crystal & system & functional & remark & result \\
\hline
V_O–Cl complex near the a-Al$_2$O$_3$/a-InGaZnO$_4$ interface & depth in a-InGaZnO$_4$ = 0.2 Å, relative to interface 1 & HISS & one site in one model; not checked against measurements & binding energy (positive if bound) relative to a free Cl atom (charge +1 before and after) 3.65 eV; binding energy (positive if bound) relative to a free Cl atom (Fermi level at the CBM of amorphous InGaZnO4) 2.80 eV \\
(CH$_3$)$_3$CNH* → (CH$_3$)$_3$CN* + H* on the Si-terminated (10$\bar{1}$1) surface of hexagonal MoSi$_2$ & - & harmonic transition-state theory on RPBE//rev-vdW-DF2 & - & log10 of the forward rate constant in s⁻¹ (200 °C) 5.6; log10 of the forward rate constant in s⁻¹ (300 °C) 7.0; log10 of the forward rate constant in s⁻¹ (400 °C) 8.0; log10 of the backward rate constant in s⁻¹ (300 °C, per site at unit coverages) 7.1 \\
TiN(100) (bare) versus OH-terminated a-SiO$_2$ at 4.1 per nm² & initial uptake of (2,4-dimethylpentadienyl)(ethylcyclopentadienyl)ruthenium after the inhibitor acetic acid (100 Pa; a full layer wherever it stays), 10 Pa precursor partial pressure & transition-state theory on r2SCAN+rVV10 (no better than guessing on published processes) & this method missed its lab check on sticking probabilities; first steps on ideal surfaces, not a film's selectivity; one patch of a glass that a learned potential made; the slab has a lower form; this approach missed its lab check on selectivity; uptake on SiO2 is rough; uptake on TiN(100) may be too low & log10 of the uptake rate on TiN(100) over that on SiO2 (150 °C) -48.1; log10 of the uptake rate on TiN(100) over that on SiO2 (250 °C) -38.9 \\
gas-phase dissociative electron attachment e⁻ + AsEt3 → AsEt2 + C2H5⁻ & - & B2GP-PLYP-D3(BJ)//ωB97X-D3(BJ) & not checked against measurements & thermochemical threshold energy at 0 K 2.93 eV \\
gaseous TiCp(NMe2) & name: (cyclopentadienyl)(dimethylamido)titanium & B2GP-PLYP-D3(BJ)//ωB97X-D3(BJ) & not checked against measurements & vertical ionization energy 5.74 eV; adiabatic ionization energy (the cation is rearranged) 5.50 eV \\
amorphous InGaO_x (In/Ga = 1/2) & In atom (neighbours O at 2.07, 2.10, 2.16, 2.21, 2.41 and 2.47 Å; nearest metal Ga at 2.88 Å; 4.02 Å from the defect) at an O vacancy (charge +1; the missing O was bonded to 1 In and 2 Ga; nearest metals Ga at 1.7 Å, In at 2.1 Å, Ga at 2.5 Å, In at 3.1 Å and Ga at 3.6 Å) & LAK on r2SCAN geometries & a learned potential made the glass; this form is never the stable one in HSE06 & net s spin on the atom (in its PAW sphere) 0.004 electrons; net p spin on the atom (in its PAW sphere) 0.001 electrons; net d spin on the atom (in its PAW sphere) 0.001 electrons \\
ion-pair process e⁻ + RuF2(CO) → [RuF2]⁻ + [CO]⁺ + e⁻ (gas phase) & - & PBE0-D3(BJ)//ωB97X-D3(BJ) & not checked against measurements & thermochemical threshold energy at 0 K 13.36 eV \\
wurtzite AlN with Ca on 8.33% of the cation sites and Hf on 8.33% of the cation sites & stress-free, one quasi-random Al40Ca4Hf4N48 cell, single domain & DFT-HSE06 & the same calculation in r2SCAN+rVV10 missed its lab check & piezoelectric constant d33 9.1 pm/V; piezoelectric constant d31 -3.6 pm/V; piezoelectric constant d15 -3.3 pm/V; piezoelectric constant d33,f of a clamped film (along c) 6.08 pm/V \\